Simulation summary

Within G₀W₀@r2SCAN, LiNbRhAl (space group F-43m, #216) (start: r²SCAN) is found to have a min. E<sub>g</sub>^dir (G0W0, r2SCAN start) of 1.15 eV and a lowest direct bandgap relative to the fundamental bandgap (one-shot GW from r2SCAN) of 0.71 eV.
MgZrN<sub>2</sub> (space group R-3m, #166) (start: r²SCAN) was studied in G₀W₀@r2SCAN, where its min. E<sub>g</sub>^dir (G0W0, r2SCAN start) equals 3.22 eV and its lowest direct bandgap relative to the fundamental bandgap (one-shot GW from r2SCAN) equals 1.08 eV.
Within G₀W₀@r2SCAN, β-K2SO4-type barium orthosilicate (start: r²SCAN) is found to have a min. E<sub>g</sub>^dir (G0W0, r2SCAN start) of 7.47 eV and a lowest direct bandgap relative to the fundamental bandgap (one-shot GW from r2SCAN) of 0.00 eV.
Within G₀W₀@r2SCAN, CaAs<sub>2</sub>O<sub>6</sub> (space group P-31m, #162) is found to have a min. E<sub>g</sub>^dir (G0W0, r2SCAN start) of 6.98 eV and a lowest direct bandgap relative to the fundamental bandgap (one-shot GW from r2SCAN) of 0.32 eV.